Calculated properties

* m-hafnium oxide, V_Hf–V_O center, O site with Hf coordination number 3 and average bond distance 2.08 Å, supercell moment 1 μB for charge +1, 0 μB for charge 0: DFT-r2SCAN (remark: from an extrapolated curve; such barriers missed their lab check, and real ones can be far lower) Eb (Marcus), electron capture, q = +1 1.26 eV
* cubic gallium arsenide, Ga_As–Zn_Ga center, charge 0, spin 1/2, about Cs symmetry, nucleus: As with 4 Ga at 2.45 to 2.46 Å, 8.03 Å from the atom with the most spin, mean of 2 alike: r2SCAN on HSE06 geometries (remark: probably depends on the cell's size; rough, as it's sensitive to the k-mesh) ⁷⁵As NQCC -7.63 MHz
* diamond (carbon), S_C–H_i center, charge -1, atom: C with 3 C at 1.45 to 1.54 Å and 1 S at 1.71 Å, 1.7 Å from the defect: PBEsol ΔSCF on r2SCAN geometries (remark: such values missed their lab check; one k-point can split like atoms by about 0.3 eV) change in carbon 1s binding energy from its perfect-crystal value -2.22 eV
* tetragonal TiAl (titanium aluminide) [#123], L1_0 structure, (110) plane stretched equally in both in-plane directions, free to relax along its normal: DFT-r2SCAN (remark: past the first instability in r2SCAN) relative volume change at 18% biaxial strain 28.9 %, relative volume change at 20% biaxial strain 32.6 %, relative volume change at 22% biaxial strain 36.4 %, relative volume change at 24% biaxial strain 40.1 %, relative volume change at 26% biaxial strain 43.5 %
* c-indium oxide, Si_In–V_O center, charge +3, C1 symmetry, local vibrational mode: the 2nd highest of 4: DFT-r2SCAN (remark: its lab check passed, but had no case like this) ²⁸Si→³⁰Si isotope shift of the harmonic frequency for the defect's Si atom -8.4 cm-1
* (101) face of alpha-cristobalite SiO2 with 2.4 O-bound trimethylsilyl groups and 2.4 OH groups per square nanometre, F atom (in C5H5F3O2; bonded to C; one of 3 alike) of reacted trifluoroacetylacetone (enol) (turned into C6H8F3O2 (with CH3 from the slab, on Si)), adsorbate coverage of 0.61 per nm²: r2SCAN ΔSCF on r2SCAN+rVV10 geometries (remark: not checked against measurements; one of several forms of this termination; other products may be lower) core-level F 1s binding-energy shift (relative to F bonded to C in gaseous Htfac) -1.33 eV, initial-state part of the F 1s shift (relative to F bonded to C in gaseous Htfac) -0.57 eV, final-state (screening) part of the F 1s shift (relative to F bonded to C in gaseous Htfac) -0.76 eV
* HNEtMe adsorbed on Si(111), with one H on each top Si atom, molecular adsorbate, areal density 0.87 nm⁻²: r2SCAN+rVV10 deformation energy of the surface 0.01 eV, E_def(adsorbate) 0.00 eV, interaction energy between the deformed adsorbate and the deformed surface -0.28 eV, non-local dispersion part of the adsorption energy -0.20 eV
* nitrogen vacancy with an added fluorine atom near the interface of SiO2 deposited on the polar faces of Al0.25Ga0.75N, 1.3 Å into Al0.25Ga0.75N from its metal-face (0001) plane, which forms interface 1 with SiO2: DFT-HSE06 (remark: one site in one model; this method missed its lab check) isotropic 69Ga hyperfine parameter at the most spin-polarized atom in charge state +1 5194.1 MHz